Calculated properties

At the HSE06+D3 level, Sb2Te2Se (space group R3m, No. 160) shows a net spin moment of 0.00 μ_B/atom.
At the r2SCAN meta-GGA level, UO2(SO4) (space group P4122, No. 91) shows a net spin moment of 0.00 μ_B/atom.